DFT results

We ran PET-OMAD-S (machine-learned potential) on orthorhombic TaNi3 (biaxial ε_∥ = -1.5%, (001) plane) and found that its energy relative to the unstrained cell is 6.686 meV/atom and its mean in-plane stress, positive in tension is -6.230 GPa.